Calculated properties

Compound & Space group & System & Functional & Remark & Lattice thermal conductivity at 300 K (1e17 defects/cm³) [W/(m K)] & Lattice thermal conductivity at 300 K (1e18 defects/cm³) [W/(m K)] & Lattice thermal conductivity at 300 K (1e19 defects/cm³) [W/(m K)] & Lattice thermal conductivity at 300 K (1e20 defects/cm³) [W/(m K)] & Lattice thermal conductivity at 300 K (1e21 defects/cm³) [W/(m K)] \\
\hline
zinc-blende AlAs & F-43m & N on As's site, neutral & PBEsol (partly with r2SCAN force constants) + T-matrix and Boltzmann transport & the same calculation in r2SCAN missed its lab check & 70.4 & 69.6 & 62.6 & 39.0 & 15.6 \\